Simulation summary

| compound | symmetry | method | remark | elastic Debye temperature θ$_D$ [K] |
|---|---|---|---|---|
| CuAu-ordered GaAs$_{0.5}$P$_{0.5}$ | P$\bar{4}$m2 | PBE | - | 370.0 |
| Ni$_2$RuCo$_2$Si$_{10}$ | Imm2 | MACE-MPA-0 (machine-learned potential) | - | 426.1 |
| NaK$_5$Sb$_2$O$_8$ | P2 | MACE-MPA-0+D3(BJ) (machine-learned potential) | - | 347.6 |
| WVSi$_4$ | Cmmm | PBEsol | - | 666.1 |
| Ga$_3$AlPSb$_3$ | Pm | PBEsol | doubtful | 280.0 |
| Pd$_3$NiCo$_4$Fe$_8$ | Pmm2 | EAM (force field) | - | 321.0 |
| NbSbO$_5$ | Cmc2$_1$ | SevenNet-0 (machine-learned potential) | - | 316.7 |
| ordered HgSe$_{0.5}$S$_{0.5}$ | P$\bar{4}$m2 | Stillinger-Weber (force field) | - | 182.6 |
| GeSi$_4$C | Imm2 | PET-OMat-S (machine-learned potential) | - | 577.8 |
| ordered Sn$_{0.5}$Si$_{2.5}$C | Cm | PET-OMAD-S (machine-learned potential) | - | 535.5 |
| Ta2MoSi6 | C222 | PBEsol | - | 587.9 |
| ZnCuS$_4$ | P2$_1$/c | PET-OMat-S (machine-learned potential) | - | 315.7 |
| WHfN$_2$ | P$\bar{6}$m2 | PBEsol | - | 557.3 |
| ordered Si$_{0.75}$Ge$_{0.25}$ | P$\bar{4}$m2 | PET-MAD-S 1.6 (machine-learned potential) | - | 490.2 |
| Ag$_4$Li$_4$S$_3$O | Imm2 | SevenNet-0 (machine-learned potential) | - | 180.9 |
| Pd$_3$Pt$_2$ | C2/m | PET-OMat-S (machine-learned potential) | - | 221.9 |
| ordered Ga$_{0.2}$Al$_{0.8}$P | Imm2 | MACE-MPA-0+D3(BJ) (machine-learned potential) | - | 484.8 |
| NbTaZrN$_3$ | Cm | MACE-MPA-0 (machine-learned potential) | - | 588.4 |
| Zn$_2$SO | P$\bar{4}$m2 | PET-OMAD-S+D3(BJ) (machine-learned potential) | - | 349.4 |
| Gd8O8SeS3 | P-3m1 | SevenNet-l3i5 (machine-learned potential) | - | 336.9 |
| YRe2GeC | Cmcm | MACE-MPA-0 (machine-learned potential) | - | 267.5 |
| AlGa$_3$Sc$_4$N$_8$ | Cm | PET-MAD-S 1.6+D3(BJ) (machine-learned potential) | - | 793.1 |
| Al$_6$P$_2$As$_3$Sb | Cm | PET-OMat-S+D3(BJ) (machine-learned potential) | - | 389.6 |
| CsGaTeS | Cc | PET-OMat-S+D3(BJ) (machine-learned potential) | - | 119.4 |
| In2GaPAs2 | Imm2 | PBE | doubtful | 275.4 |
| InAl$_2$ScO$_6$ | R3 | MACE-MPA-0+D3(BJ) (machine-learned potential) | - | 664.0 |
| K4SnI6 | Pbam | PET-OMat-S+D3(BJ) (machine-learned potential) | - | 126.4 |
| ordered CdTe$_{0.75}$Se$_{0.25}$ | P$\bar{4}$3m | bond-order (force field) | - | 181.8 |
| Cr$_8$CN$_3$ | C222 | MACE-MPA-0 (machine-learned potential) | - | 561.9 |
| ordered Sc$_{0.75}$Al$_{0.25}$N | Pm$\bar{3}$m | LDA | - | 958.9 |
| Zn$_2$CdMgS$_4$ | P3m1 | PBEsol | - | 293.1 |
| Ag$_3$TlSe$_2$ | C2/m | MACE-MPA-0 (machine-learned potential) | - | 122.8 |